Simulation summary

r2SCAN+rVV10 gives the band of the bend of NH bonded to Hf and Si (one mode per cell) at the reacting site after the step N-H* + Hf(NMe2)4 → N-Hf(NMe2)3* + HNMe2 on β-Si3N4(10-10) with 4.5 NH2 and 4.5 NH per nm² (1.3 nm² cell) (remark: such values missed their lab check in r2SCAN+rVV10; the product may have lower forms) a harm. freq. of 1016 cm⁻¹.

r2SCAN gives Al1 N1 [F-43m, #216] (tensile loading in the [110] direction, uniaxial stress state) a true tensile stress σ at ε = 15% of 31.3 GPa, a true tensile stress σ at ε = 17.5% of 32.8 GPa, a true tensile stress σ at ε = 18.6% of 33.0 GPa and a true tensile stress σ at ε = 20% of 32.7 GPa.

r2SCAN gives a Ga atom (bonded to 4 O at 1.83 to 1.91 Å) (the lower in coupling of 2 such) in amorphous indium gallium zinc oxide with an atomic ratio of In:Ga:Zn = 2:3:1 (defect-free, melt-quenched sample 5) (remark: such values missed their lab check; a learned potential made the glass) a ⁷¹Ga C_Q of -16.8 MHz and an asymmetry parameter η of the electric field gradient tensor of 0.43.

r2SCAN ΔSCF on r2SCAN+rVV10 geometries gives an N atom (in C8H25N4Ti; bonded to H, 2 C and Ti; donating an H bond to O) of reacted Ti(NMe2)4 (turned into C8H25N4Ti (with H from the slab, on O)) on hydroxylated anatase TiO2(001) surface (4.7 terminal OH/nm²) (coverage = 0.78/nm2) (remark: not checked against measurements; the real surface's full reconstruction is left out; other products may be lower) a N 1s CLS vs. N bonded to 2 C and Ti in gaseous tetrakis(dimethylamido)titanium(IV) of 2.75 eV, an initial-state part of the N 1s shift (relative to N bonded to 2 C and Ti in gaseous Ti(NMe2)4) of 3.15 eV and a final-state (screening) part of the N 1s shift (relative to N bonded to 2 C and Ti in gaseous Ti(NMe2)4) of -0.40 eV.

rev-vdW-DF2 on r2SCAN+rVV10 geometries gives the reaction Si-C + HBr → Si-Br + H-C of one molecule with one Si-C bond in OSG network (SiCOH) of composition Si32C16O48H32 whose bridging units are 25% CH2 (single typical site: bond length 1.85 Å, Si under attack with 2 O and 2 C neighbors, departing C with 2 H and 2 Si neighbors and angles to the bond of 110°, 110° and 111°) (remark: not checked against measurements; the glass is a bond-switching model) an insertion energy of the intact molecule from the gas phase to a site beside the bond in the empty glass of -0.52 eV.

HSE06+D3(BJ) predicts that sulfur on the oxygen site near the a-HfO2/1L-MoS2 interface (z = 1.2 Å into a-HfO2 (z = 0 at interface 1), bonding neighbors: 3 Hf) (remark: one site in one model) has a net spin magnetic moment in charge state 0 of 0.00 Bohr magnetons, a shortest bond distance from the S atom, to a neighbouring Hf, charge state 0 of 2.509 angstrom and an IAO charge of the S atom, charge state 0 of -0.58 e.

ωB97M-V//ωB97X-D3(BJ) predicts that the gas-phase protolysis NbH3Cp2 + HCl → NbH2Cp2Cl + H2 has an Eckart tunneling correction factor for the highest transition state at 100 °C of 1.2, an Eckart tunneling correction factor for the highest transition state at 200 °C of 1.1, an Eckart tunneling correction factor for the highest transition state at 300 °C of 1.1 and an Eckart tunneling correction factor for the highest transition state at 400 °C of 1.

r2SCAN gives a Zn atom (bonded to 4 O at 1.85 to 1.99 Å) in a-In-Zn-O (cation ratio In:Zn = 1:1) (defect-free, melt-quenched sample 5) (remark: such values missed their lab check; a learned potential made the glass) a ⁶⁷Zn NMR quadrupolar coupling parameter C_Q of -22.9 MHz and an asymmetry parameter η of the electric field gradient tensor of 0.77.

r2SCAN molecular dynamics predicts that one impact of a neutral 50 eV Ar atom on Si(100)-(2×1), with one F on each dimer atom (incident along the normal, aimed at a point 0.1 Å from the middle of the widest gap between the top atoms, on a line that passes 1.89 Å from Si 1.2 Å below the top and 0.15 Å from Si 2.5 Å below the top, slab at 0 K, depths below the host's highest atom, negative above it) (remark: one trajectory, not a mean) has an E_kin,proj(t = 503.9 fs) of 0.02 eV.

HSE06 gives Mg on Ga's site next to interstitial H in zinc-blende GaAs [F-43m] (charge -1, spin 1/2, about Cs symmetry, nucleus: As with 4 Ga at 2.44 to 2.46 Å, 5.73 Å from the atom with the most spin) (remark: this charge is never the stable one; not fully relaxed) a ⁷⁵As nuclear quadrupole coupling constant of -7.27 MHz, a ηQ of 0.24, a ∫(ρ↑ − ρ↓) dV over the atom's Voronoi cell of 0.063 electrons, an integrated s spin density inside the atomic PAW sphere of 0.009 electrons, a Np↑ − Np↓ in the atom's PAW sphere of 0.022 electrons and a d contribution to the site's PAW-sphere spin magnetisation of 0.002 electrons.

r2SCAN predicts that P grain-boundary diffusion in fcc Ir along the Σ5 (210)[001] symmetric tilt boundary (remark: this method missed its lab check) has an energy change on segregation from the lowest-energy site in bulk Ir (negative if energetically favourable) of -2.17 eV.

PBEsol on HSE06 geometries predicts that a silicon-for-hafnium substitution adjacent to a silicon-for-hafnium substitution in ferroelectric orthorhombic HfO2 (charge +1, spin 1/2, about C1 symmetry, nucleus: Hf with 7 O at 2.04 to 2.32 Å, 2.32 Å from the atom with the most spin) (remark: a lower, rearranged state exists; the electron may be partly the host's own; the isotropic part lacks core polarization) has a ¹⁷⁷Hf Fermi contact hyperfine interaction of -9.02 MHz and a ¹⁷⁷Hf anisotropic hyperfine parameter b (A∥ = a + 2b) of -0.39 MHz.

a mean-field microkinetic model on rev-vdW-DF2 (worse than guessing on published processes) gives thermal ALD of Ni on Ni(111) from Ni(tmeda)Cl2, then O3, then H2 (doses: 10 Pa for 2 s then 100 Pa for 10 s then 100 Pa for 10 s, with 5 s purges, tmeda: tetramethylethylenediamine) (remark: this model missed its lab check; may miss an oxide, with no Hubbard U; the model has no sink for the precursor's carbon, so any that stays limits growth; by-products leave only because the model's crowding weakens their binding; self-limited growth) a net Ni growth per cycle at 200 °C of 3.6 atoms/nm², a net Ni growth per cycle at 300 °C of 3.6 atoms/nm² and a net Ni growth per cycle at 400 °C of 3.5 atoms/nm².

r2SCAN+rVV10 on rev-vdW-DF2 geometries gives an ordered monolayer of the thiol C12H23F3S (R-SH → RS* + ½ H2, R = 12,12,12-trifluorododecyl) on pristine Pt(111) (5 molecules per square nanometre, with 1 in the computational cell) (remark: this kind of calculation missed its lab check; such changes were mostly too negative) a ΔWF upon coating of -0.56 eV.

harmonic transition-state theory on RPBE//rev-vdW-DF2 predicts that the loss of one H atom from adsorbed SiH4 to the Mo(321) surface, leaving SiH3* and H*, at a fluorine precoverage of 10.8 atoms per nm² (slab cell with a surface area of 1.11 nm²) (remark: the layer rearranges into a higher form than its reference, and a lower one may exist; an adsorbed state may be short-lived; it may split as it lands; the saddle has no imaginary mode on a rigid slab; the reactant is unbound in this method, so this means little) has a log10 k_fwd (s⁻¹) at 200 °C of 12.0, a log10 k_fwd (s⁻¹) at 300 °C of 12.1 and a log10 k_fwd (s⁻¹) at 400 °C of 12.2.

r2SCAN+rVV10//rev-vdW-DF2 gives CH3NC(CH2)NCH3 adsorbed on Si-terminated CoSi2(111) precovered with 5.4 Cl per nm² (1.12 nm² cell) (remark: the same calculation in rev-vdW-DF2 missed its lab check on clean surfaces; the surface itself rearranges; the layer rearranges into a lower form than its reference) a weakening of adsorption relative to the clean surface (positive if weaker) of -0.72 eV.